[DFT-PBEsol] SnCuNi2 (Pmmn): electronic density of states near the Fermi level (within about 0.2 eV) = 0.526 states/eV per atom
[PBEsol+U] SnTiSr2O6 (Fm-3m): calculated smallest direct gap = 3.437 eV
[DFT-r2SCAN] Cu16Rh4TiTa3 (P-43m), at 8 GPa: a-axis length = 6.631 Å, density ρ = 11.50 g/cc, mean nearest-neighbour distance = 2.465 Å, shortest center-to-vertex distance in the Ta coordination polyhedron = 2.749 Å, longest Ta–neighbour distance in the first coordination sphere = 2.861 Å, relative volume change = -3.521 %
[BEEF-vdW] r-BN (R3m), at 6 GPa: average electron effective mass = 0.49 mₑ
[PET-OMat-S (machine-learned potential)] NpP2 (P4/nmm): compression modulus = 98 GPa
[DFT-r2SCAN] SnPd2 (P63/mmc): a-axis length = 4.535 Å, length of lattice vector c = 5.668 Å, density ρ = 10.91 g/cc, mean nearest-neighbour distance = 2.690 Å [measured: SnPd2 (paolovite, Pnma): density = 11.08 g/cm³ (calculated from cell, X-ray)]
[r2SCAN+rVV10] Al6Ga2Co (P-62m): enthalpy of formation = -0.12 eV atom⁻¹
[DFT-PBEsol] Al2Ga2NAs3 (P-4m2), +0.75% equibiaxial strain in (001): onset energy of strong light absorption (abs. coeff. 10/μm) = 1.484 eV, reflectance at 589 nm = 31.84 %, RI at 589 nm = 3.411, extinction coefficient at 589 nm = 0.750, RI at 193 nm = 1.318, extinction coefficient at 193 nm = 2.600